DFT results

With GFN1-xTB (tight binding), we obtain for W7Mo in C2/m (-2.4% biaxial strain in the (001) plane) a strain energy of 33.12 meV/atom and a mean biaxial stress (tension positive) of -13.47 GPa.

With DFT-PBE, we obtain for Cu2InGaO4 in P-3m1, #164 ((0001) in-plane biaxial strain of +2.4%) a strain energy of 8.685 meV/atom and a mean biaxial stress (tension positive) of 4.461 GPa.

Calculations on HfTa2Mo3C6 in Pm (+5.4% shear strain between [001] and [010]) with PET-OMat-S (machine-learned potential) yield a strain energy of 15.48 meV/atom and a τ of 8.948 GPa.

With MACE-MPA-0+D3(BJ) (machine-learned potential), we obtain for ordered Ga0.625Al0.375Se in P3m1, #156 ((0001) in-plane biaxial strain of +3%) a strain energy of 13.26 meV/atom and a mean biaxial stress (tension positive) of 2.731 GPa.

Calculations on Sb3AsSe3 in R3m, #160 (+2.4% strain applied along the [1-100] axis) with r2SCAN+rVV10 yield a strain energy of 1.035 meV/atom and a uniaxial stress σ (positive in tension) of 0.447 GPa.

With Tersoff (force field), we obtain for wurtzite BeO in P63mc (+0.8% biaxial strain in the (10-10) plane) a strain energy of 1.508 meV/atom and a mean biaxial stress (tension positive) of 4.014 GPa.

Calculations on ordered Si0.5Ge2.5N4 in Pm, #6 (+0.75% [010]/[001] shear strain) with PET-MAD-S 1.6+D3(BJ) (machine-learned potential) yield a strain energy of 0.157 meV/atom and a τ of 0.568 GPa.

With PET-OMat-S (machine-learned potential), we obtain for NiPdRh4S8 in F-43m, #216 ((001) in-plane biaxial strain of -2.4%) a strain energy of 9.415 meV/atom and a mean biaxial stress (tension positive) of -4.247 GPa.

Calculations on w-InN ((10-10) in-plane biaxial strain of -0.75%) with PET-OMat-S (machine-learned potential) yield a strain energy of 1.232 meV/atom and a mean biaxial stress (tension positive) of -1.616 GPa.

Calculations on FeCoTe2 in Imm2 (+1.2% biaxial strain in the (001) plane) with PET-OMat-S (machine-learned potential) yield a strain energy of 1.875 meV/atom and a mean biaxial stress (tension positive) of 1.379 GPa.

With MEAM (force field), we obtain for MnCo4Ni3 in P-4m2, #115 (+1% strain applied along the [001] axis) a strain energy of 0.533 meV/atom and a uniaxial stress σ (positive in tension) of 1.537 GPa.

Calculations on zinc-blende ZnS in F-43m (+1% biaxial strain in the (111) plane) with Stillinger-Weber (force field) yield a strain energy of 1.159 meV/atom and a mean biaxial stress (tension positive) of 0.922 GPa.

With PET-OMAD-S (machine-learned potential), we obtain for HfTaC2 in R-3m (+2.4% uniaxial strain along [1-100]) a strain energy of 7.478 meV/atom and a uniaxial stress σ (positive in tension) of 8.816 GPa.

Calculations on In2GeSiO7 in Cm, #8 ((001) in-plane biaxial strain of +2.4%) with SevenNet-l3i5 (machine-learned potential) yield a strain energy of 7.251 meV/atom and a mean biaxial stress (tension positive) of 3.752 GPa.

With rigid-ion Morse (force field), we obtain for ordered Mg0.5Zn0.5O in R3m, #160 ((0001) in-plane biaxial strain of -3%) a strain energy of 16.34 meV/atom and a mean biaxial stress (tension positive) of -7.556 GPa.

Calculations on PbSrTi2O6 in Fm-3m, #225 (-2% strain applied along the [001] axis) with DFT-PBEsol yield a strain energy of 4.588 meV/atom and a uniaxial stress σ (positive in tension) of -6.045 GPa.

With PET-OMAD-S (machine-learned potential), we obtain for ordered Y5Ge1.5Si1.5 in P-62m, #189 (-2.25% strain along [0001], no Poisson relaxation) a strain energy of 4.202 meV/atom and a uniaxial stress σ (positive in tension) of -2.516 GPa.

With PET-OMat-S (machine-learned potential), we obtain for Ca5ZnO6 in P-6m2, #187 (+3% (0001) biaxial strain, out-of-plane dimension fixed) a strain energy of 15.93 meV/atom and a mean biaxial stress (tension positive) of 4.878 GPa.

Calculations on Ba2TiPbO6 in Fm-3m (-3.6% biaxial strain in the (001) plane, other dimensions held) with DFT-PBEsol yield a strain energy of 47.34 meV/atom and a mean biaxial stress (tension positive) of -16.12 GPa.

Calculations on spinel ZnGa2O4 in Fd-3m, #227 (+2% strain applied along the [111] axis) with GFN1-xTB (tight binding) yield a strain energy of 1.780 meV/atom and a uniaxial stress σ (positive in tension) of 2.485 GPa.

Calculations on ordered W0.5Mo0.5Se2 in P-3m1, #164 ((0001) in-plane biaxial strain of +1%) with PBE+D3(BJ) yield a strain energy of 2.524 meV/atom and a mean biaxial stress (tension positive) of 2.196 GPa.

Calculations on LiBiO3 in R-3c, #167 ((0001) in-plane biaxial strain of -3%) with SevenNet-l3i5 (machine-learned potential) yield a strain energy of 13.25 meV/atom and a mean biaxial stress (tension positive) of -5.790 GPa.

With WC, we obtain for RbLaS2 in R-3m, #166 (+2% (0001) biaxial strain, out-of-plane dimension fixed) a strain energy of 6.592 meV/atom and a mean biaxial stress (tension positive) of 1.960 GPa.

With PET-OMAD-S (machine-learned potential), we obtain for Au4In7Sb in Amm2, #38 (+3% strain along [010], no Poisson relaxation) a strain energy of 5.333 meV/atom and a uniaxial stress σ (positive in tension) of 2.282 GPa.